We ran PBE on Li$_2$Sn$_5$ (space group P4/mbm, #127) (remark: doubtful: the k-mesh, or the interpolation on it, may be too coarse) and found that its average DOS within approximately ±0.4 eV of the Fermi level is 0.341 states/eV per atom.